DFT results

compound  symmetry  case  functional  remark  frequency at which the cumulative κ_L reaches 50% of its total [THz]  phonon mean free path at 50% cumulative thermal conductivity [nm]
4H-silicon carbide  P63mc, no. 186  point defect Be(C), polytype 4H, cubic (k) C site, charge state -2, N_def = 1E20 cm^-3, temperature 300 K, RTA solution, carrier scattering of phonons omitted  HSE06 (partly with r2SCAN force constants) + T-matrix and Boltzmann transport  the same calculation in r2SCAN missed its lab check on dopants that give free carriers; the defect's scattering is probably a little low; the change in the bonds probably reaches beyond the atoms calculated  3.8  1000